Computed values

A defect pair of a P dopant on a N site and a Mn dopant on a Ga site in gallium nitride (charge +1, spin 3/2, about Cs symmetry, nucleus: Ga with 4 N at 1.92 to 1.98 Å, 2.89 Å from the atom with the most spin, mean of 2 alike) was studied in r2SCAN on HSE06 geometries (remark: the sign means little, as η is near 1), where its e²qQ/h for ⁶⁹Ga equals 15.0 MHz.